Simulation summary

gallium selenide, 2D slab
functional: PBE+D3(BJ)
IP: 5.8 eV

ZrSSe, sheet
functional: DFT (r2SCAN)
remark: doubtful
IP: 6.2 eV

MoTe2, sheet, two layers, turned 180°, Te over a hollow
functional: DFT (LDA)
IP: 5.1 eV

Bi$_2$Te$_2$Se, 2D slab
functional: hybrid DFT (HSE06)
IP: 5.7 eV